DFT results

When the 197Au Mössbauer spectrum of AuNbS<sub>2</sub> in No. 194 is calculated with DFT-r2SCAN, the QS(Au) is -4.31 mm/s, the Au-site V<sub>zz</sub> is -40.7 ×10²¹ V/m² and the η<sub>Q</sub>(Au) is 0.00.
We ran DFT-r2SCAN on the 197Au Mössbauer spectrum of BaAuSeF in Cmme and found that its QS(Au) is -4.40 mm/s, its Au-site V<sub>zz</sub> is -38.8 ×10²¹ V/m² and its η<sub>Q</sub>(Au) is 0.66.
We ran DFT-r2SCAN on the 193Ir Mössbauer spectrum of LiIrGe in No. 129 and found that its QS(Ir) is 3.59 mm/s, its Ir-site V<sub>zz</sub> is 23.3 ×10²¹ V/m² and its η<sub>Q</sub>(Ir) is 0.00.
We ran DFT-r2SCAN on the 193Ir Mössbauer spectrum of MgHfIr<sub>2</sub> in No. 123 and found that its QS(Ir) is -2.03 mm/s, its Ir-site V<sub>zz</sub> is -13.1 ×10²¹ V/m² and its η<sub>Q</sub>(Ir) is 0.00.
When the 197Au Mössbauer spectrum of Nb<sub>4</sub>AuC<sub>2</sub>S in No. 187 is calculated with DFT-r2SCAN, the QS(Au) is -3.48 mm/s, the Au-site V<sub>zz</sub> is -32.8 ×10²¹ V/m² and the η<sub>Q</sub>(Au) is 0.00.
When the 197Au Mössbauer spectrum of Rb<sub>4</sub>AuSb in No. 15 is calculated with DFT-r2SCAN, the QS(Au) is -2.14 mm/s, the Au-site V<sub>zz</sub> is -20.1 ×10²¹ V/m² and the η<sub>Q</sub>(Au) is 0.07.
We ran DFT-r2SCAN on the 197Au Mössbauer spectrum of Ag3AuZn4 in I4/mmm and found that its QS(Au) is 0.45 mm/s, its Au-site V<sub>zz</sub> is 4.24 ×10²¹ V/m² and its η<sub>Q</sub>(Au) is 0.00.
We ran DFT-r2SCAN on the 193Ir Mössbauer spectrum of Ca<sub>2</sub>Ir<sub>2</sub>GeSi in No. 99 and found that its QS(Ir) is 1.24 mm/s, its Ir-site V<sub>zz</sub> is 7.42 ×10²¹ V/m² and its η<sub>Q</sub>(Ir) is 0.72.
We ran DFT-r2SCAN on the 197Au Mössbauer spectrum of Ba<sub>8</sub>PdAgAu<sub>2</sub> in No. 10 and found that its QS(Au) is 0.60 mm/s, its Au-site V<sub>zz</sub> is 5.23 ×10²¹ V/m² and its η<sub>Q</sub>(Au) is 0.70.
When the 193Ir Mössbauer spectrum of RuIrBi<sub>6</sub> in No. 12 is calculated with r²SCAN+rVV10, the QS(Ir) is 0.39 mm/s, the Ir-site V<sub>zz</sub> is 2.56 ×10²¹ V/m² and the η<sub>Q</sub>(Ir) is 0.05.
We ran DFT-r2SCAN on the 197Au Mössbauer spectrum of Ag<sub>4</sub>Au<sub>4</sub>Te in No. 139 and found that its QS(Au) is 0.21 mm/s, its Au-site V<sub>zz</sub> is 1.91 ×10²¹ V/m² and its η<sub>Q</sub>(Au) is 0.58.
We ran DFT-r2SCAN on the 197Au Mössbauer spectrum of NbCoAuZn in No. 99 and found that its QS(Au) is -1.20 mm/s, its Au-site V<sub>zz</sub> is -11.3 ×10²¹ V/m² and its η<sub>Q</sub>(Au) is 0.00.
When the 193Ir Mössbauer spectrum of SrCa3Ir in C2/m is calculated with DFT-r2SCAN, the QS(Ir) is -1.63 mm/s, the Ir-site V<sub>zz</sub> is -10.6 ×10²¹ V/m² and the η<sub>Q</sub>(Ir) is 0.08.
When the 193Ir Mössbauer spectrum of Y6IrZn5 in Cmmm is calculated with DFT-r2SCAN, the QS(Ir) is 0.65 mm/s, the Ir-site V<sub>zz</sub> is 4.04 ×10²¹ V/m² and the η<sub>Q</sub>(Ir) is 0.53.
We ran DFT-r2SCAN on the 197Au Mössbauer spectrum of Ba<sub>3</sub>Ag<sub>4</sub>Au<sub>2</sub> in No. 12 and found that its QS(Au) is 2.49 mm/s, its Au-site V<sub>zz</sub> is 23.5 ×10²¹ V/m² and its η<sub>Q</sub>(Au) is 0.03.
We ran DFT-r2SCAN on the 193Ir Mössbauer spectrum of CaIrIn in No. 62 and found that its QS(Ir) is -1.59 mm/s, its Ir-site V<sub>zz</sub> is -9.11 ×10²¹ V/m² and its η<sub>Q</sub>(Ir) is 0.91.
When the 197Au Mössbauer spectrum of La<sub>3</sub>Au<sub>2</sub>As<sub>4</sub> in No. 12 is calculated with r²SCAN+rVV10, the QS(Au) is 2.13 mm/s, the Au-site V<sub>zz</sub> is 18.9 ×10²¹ V/m² and the η<sub>Q</sub>(Au) is 0.62.
We ran DFT-r2SCAN on the 193Ir Mössbauer spectrum of Sc<sub>3</sub>MgIr<sub>2</sub> in No. 123 and found that its QS(Ir) is 1.22 mm/s, its Ir-site V<sub>zz</sub> is 7.94 ×10²¹ V/m² and its η<sub>Q</sub>(Ir) is 0.00.
We ran DFT-r2SCAN on the 197Au Mössbauer spectrum of Y<sub>3</sub>Au<sub>2</sub>Ga<sub>4</sub> in No. 12 and found that its QS(Au) is 3.96 mm/s, its Au-site V<sub>zz</sub> is 37.2 ×10²¹ V/m² and its η<sub>Q</sub>(Au) is 0.18.
We ran DFT-r2SCAN on the 197Au Mössbauer spectrum of K<sub>3</sub>LiAuO<sub>4</sub> in No. 15 and found that its QS(Au) is 4.37 mm/s, its Au-site V<sub>zz</sub> is 41.0 ×10²¹ V/m² and its η<sub>Q</sub>(Au) is 0.18.
We ran DFT-r2SCAN on the 197Au Mössbauer spectrum of Ac<sub>2</sub>AuAs<sub>2</sub>O in No. 12 and found that its QS(Au) is 5.44 mm/s, its Au-site V<sub>zz</sub> is 50.5 ×10²¹ V/m² and its η<sub>Q</sub>(Au) is 0.32.
When the 197Au Mössbauer spectrum of HfAu<sub>2</sub>Zn<sub>8</sub> in No. 71 is calculated with DFT-r2SCAN, the QS(Au) is -1.39 mm/s, the Au-site V<sub>zz</sub> is -13.1 ×10²¹ V/m² and the η<sub>Q</sub>(Au) is 0.08.
We ran DFT-r2SCAN on the 193Ir Mössbauer spectrum of La2IrGe3 in P6/mmm and found that its QS(Ir) is 4.91 mm/s, its Ir-site V<sub>zz</sub> is 31.8 ×10²¹ V/m² and its η<sub>Q</sub>(Ir) is 0.00.
When the 197Au Mössbauer spectrum of Mn<sub>4</sub>AuGeC<sub>2</sub> in No. 187 is calculated with DFT-r2SCAN, the QS(Au) is -1.65 mm/s, the Au-site V<sub>zz</sub> is -15.6 ×10²¹ V/m² and the η<sub>Q</sub>(Au) is 0.00.
When the 193Ir Mössbauer spectrum of La<sub>2</sub>YMg<sub>3</sub>Ir<sub>2</sub>Pt in No. 38 is calculated with DFT-r2SCAN, the QS(Ir) is 2.82 mm/s, the Ir-site V<sub>zz</sub> is 17.1 ×10²¹ V/m² and the η<sub>Q</sub>(Ir) is 0.65.
When the 193Ir Mössbauer spectrum of LiY2IrO6 in P21/c is calculated with DFT-r2SCAN, the QS(Ir) is 3.84 mm/s, the Ir-site V<sub>zz</sub> is 24.6 ×10²¹ V/m² and the η<sub>Q</sub>(Ir) is 0.27.
When the 197Au Mössbauer spectrum of PdAg<sub>6</sub>Au in No. 187 is calculated with DFT-r2SCAN, the QS(Au) is 0.21 mm/s, the Au-site V<sub>zz</sub> is 1.99 ×10²¹ V/m² and the η<sub>Q</sub>(Au) is 0.00.
We ran DFT-r2SCAN on the 193Ir Mössbauer spectrum of SrIr in No. 194 and found that its QS(Ir) is 3.33 mm/s, its Ir-site V<sub>zz</sub> is 21.6 ×10²¹ V/m² and its η<sub>Q</sub>(Ir) is 0.00.
When the 197Au Mössbauer spectrum of Nb5Mo4Au in P4/mmm is calculated with DFT-r2SCAN, the QS(Au) is -1.37 mm/s, the Au-site V<sub>zz</sub> is -12.9 ×10²¹ V/m² and the η<sub>Q</sub>(Au) is 0.00.
We ran DFT-r2SCAN on the 193Ir Mössbauer spectrum of SrIrSn3 in I4mm and found that its QS(Ir) is -0.02 mm/s.
When the 197Au Mössbauer spectrum of Sc<sub>3</sub>PtAu<sub>2</sub> in No. 123 is calculated with DFT-r2SCAN, the QS(Au) is 0.10 mm/s, the Au-site V<sub>zz</sub> is 0.91 ×10²¹ V/m² and the η<sub>Q</sub>(Au) is 0.00.
When the 193Ir Mössbauer spectrum of SrCa<sub>3</sub>IrO<sub>6</sub> in No. 5 is calculated with DFT-r2SCAN, the QS(Ir) is -5.07 mm/s, the Ir-site V<sub>zz</sub> is -29.8 ×10²¹ V/m² and the η<sub>Q</sub>(Ir) is 0.80.